First-principles data

At the r2SCAN-L level, B2 RhAl [Pm-3m] (-1% biaxial strain in the (110) plane) shows a volume of 13 Å³/atom.
At the PBEsol level, Be4OSe3 [P-43m] shows a volume of 14 Å³/atom.
At the PBEsol level, CMgN2 [R-3m] (+0.75% (0001) biaxial strain) shows a volume of 11 Å³/atom.
According to HSE06, CaF6Ni [R-3] ([1-100] axis strained uniaxially by +4.5%) has a volume of 14 Å³/atom.
According to optB88-vdW, L21 AlMnRh2 has a volume of 14 Å³/atom.
At the PET-OMat-S (machine-learned potential) level, ordered Sc0.5Ga0.5N [C2/m] shows a volume of 11 Å³/atom.
According to PBEsol, NbSi [Cmcm] has a volume of 15 Å³/atom.
According to PBEsol, AlMg3 [Fmmm] has a volume of 21 Å³/atom.